Computed values

Calculations on the 155Gd Mössbauer spectrum of Gd2FeSbO7 [Imma] with r2SCAN yield a ⟨δ⟩ relative to the SmPd3 source of 0.57 mm/s.